When KFeF6 (R-3) (on the lattice of KOsF6) is calculated with DFT (PBEsol), the total magnetic moment per atom is 0.4 μB/atom.

We ran revTPSS on YRu3AlBi (P-6m2) and found that its total magnetic moment per atom is 0.1 μB/atom.

When Ta2VPd9 intermetallic (#123) is calculated with DFT (PBEsol), the total magnetic moment per atom is 0.3 μB/atom.

When the barium ruthenium iron oxide Ba2RuFeO6 (#225) (-1.5% uniaxial deformation along [111]) is calculated with r2SCAN meta-GGA, the total magnetic moment per atom is 0.8 μB/atom.

When Mn3Rh intermetallic (#115) (under +1.8% shear between [001] and [110]) is calculated with DFT (PBEsol), the total magnetic moment per atom is 0.0 μB/atom.

We ran r2SCAN meta-GGA on AcCuTeO6 (#149) and found that its total magnetic moment per atom is 0.2 μB/atom.

We ran PBEsol+SOC on the chromium molybdenum nitride CrMoN2 (#123) (external pressure of 9 GPa) and found that its total magnetic moment per atom is 0.4 μB/atom.

We ran PBEsol+SOC on Co2WAl2 intermetallic (#139) and found that its total magnetic moment per atom is 0.3 μB/atom.

When FeCl2F6 (R-3) (at 6 GPa) is calculated with SCAN+rVV10, the total magnetic moment per atom is 0.2 μB/atom.

When LaNi4Co (Cmmm) is calculated with v2-sregTM, the total magnetic moment per atom is 0.5 μB/atom.

We ran r2SCAN meta-GGA on W2Ir3Co3 intermetallic (#187) and found that its total magnetic moment per atom is 0.4 μB/atom.

When Ti5MoFe6 (Immm) (+1.2% uniaxial strain along [100]) is calculated with r2SCAN meta-GGA (remark: doubtful), the total magnetic moment per atom is 0.2 μB/atom.

We ran DFT (PBEsol) on Co2Pd intermetallic (#164) and found that its total magnetic moment per atom is 1.2 μB/atom.

We ran DFT (PBEsol) on UPd5Al2 intermetallic (#139) and found that its total magnetic moment per atom is 0.3 μB/atom.

When the strontium copper fluoride Sr2CuF6 (#64) (+1% uniaxial deformation along [100]) is calculated with HSE06 hybrid DFT, the total magnetic moment per atom is 0.1 μB/atom.

When MnCo intermetallic (#221) (+3% uniaxial deformation along [001]) is calculated with DFT-LDA, the total magnetic moment per atom is 1.9 μB/atom.